DFT results

According to PBEsol, silicon incorporated on the phosphorus sublattice (Si_{P}) in potassium difluorophosphate in No. 62 (substitution level 1/4) has a total magnetic moment per cell of 1 μB and a largest on-site spin moment of 0.393 μB.

According to PBEsol, tin incorporated on the silicon sublattice (Sn_{Si}) in triiron silicide in No. 225 (substitution level 1/8) (remark: doubtful) has a total magnetic moment per cell of 39.45 μB.

According to r2SCAN, cesium incorporated on the barium sublattice (Cs_{Ba}) (site 1 of 3) in hexagonal perovskite Ba5Ta4O15 (substitution level 1/5) has a total magnetic moment per cell of 0.980 μB and a largest on-site spin moment of 0.115 μB.

At the GAM level, a neutral As interstitial in HfAsO4F in C2/m (28-atom cell) shows a total magnetic moment per cell of 1 μB and a largest on-site spin moment of 0.229 μB.